{"formula": "OH-terminated α-cristobalite SiO2(101) with 4.9 single Si-OH groups per nm²", "case": "band of the Sn-O stretch of OH bonded to Sn (one mode per cell) at the reacting site after the step Sn-O-H* + HfCl4 → Sn-O-HfCl3* + HCl (earlier: SnCl4 binds at O-H and loses Cl as HCl, then H2O replaces the grafted group's Cl with OH, releasing HCl (three times)), cell area 1.6 nm²", "xc": "DFT-PBEsol", "remark": "not checked against measurements; the product may have lower forms", "infrared intensity (per cell, field normal to the surface) [km/mol]": 18}